Computed values

MgLa<sub>3</sub>Mn in Pm-3m, no. 221 by WC → calculated energy gap 0.00 eV
UCo<sub>5</sub>Si<sub>3</sub> in P4/mmm, no. 123, +2.25% biaxial strain in the (001) plane, other dimensions held by HISS → spin polarization near the Fermi level -23.26 %
Sc<sub>3</sub>SbIn<sub>2</sub>F<sub>14</sub> in Imm2, no. 44, at 10 GPa by GLLB-SC → calculated E<sub>g</sub>^dir 6.009 eV
Hf<sub>3</sub>Ti<sub>2</sub>In<sub>3</sub> in Immm, no. 71, +3.6% shear strain between [001] and [100] by HSEsol+SOC → calculated energy gap 0.00 eV
ordered Cs<sub>2</sub>AgP<sub>0.5</sub>As<sub>0.5</sub> in Amm2, no. 38, +1.6% biaxial strain in the (100) plane, other dimensions held by revPBE0 → calculated energy gap 2.41 eV
BiAs<sub>3</sub>Se<sub>6</sub> in P2<sub>1</sub>/m, no. 11, +0.75% biaxial strain in the (001) plane by r²SCAN → electron effective mass 0.23 m₀
Nb3TiSi2Sn2 in P3m1 by PET-OMAD-S (machine-learned potential) → lowest zone-center optical phonon frequency (negative if imaginary) 87.31 cm^-1
ordered Zr<sub>0.8</sub>Ti<sub>0.2</sub>Mg in P4/mmm, no. 123, -1% biaxial strain in the (001) plane by PET-OMAD-S (machine-learned potential) → strain energy per atom 0.336 meV/atom, average in-plane stress (σ<sub>xx</sub> + σ<sub>yy</sub>)/2 (tensile > 0) -0.232 GPa
Mg<sub>5</sub>Ni<sub>6</sub>Al in Immm, no. 71, on the lattice of Mg5Pt6Al by mBEEF → density of electronic states g(E) within roughly 0.4 eV on either side of the Fermi level 0.460 states/eV per atom
4H-SnS<sub>2</sub> in P6<sub>3</sub>mc, no. 186, -2% uniaxial strain along [11-20] by rev-vdW-DF2 → atomic volume 22.9 A^3/atom
VPO<sub>5</sub> in C2/c, no. 15 by PET-OMAD-S (machine-learned potential) → incompressibility 76 GPa
pseudowollastonite-type SrSiO<sub>3</sub> by r2SCAN+D4 → calculated energy gap 5.30 eV
TiMo<sub>2</sub>Ni in R-3m, no. 166 by r2SCAN+rVV10 → ΔE<sub>f</sub> 0.28 eV per atom
TaWCo<sub>9</sub>Cu in R3m, no. 160 by MS0 → density of electronic states g(E) within roughly 0.4 eV on either side of the Fermi level 0.578 states/eV per atom, spin polarization near the Fermi level -41.48 %, largest local magnetic moment (spin contribution) 1.628 Bohr magnetons
Ti<sub>3</sub>Cu<sub>4</sub> in I4/mmm, no. 139, -1.6% uniaxial strain along [001] by r²SCAN → calculated energy gap 0.00 eV
CaV<sub>2</sub>In<sub>4</sub> in I4/mmm, no. 139 by GGA-PBEsol (remark: not the ground state) → ΔE<sub>f</sub> -0.05 eV per atom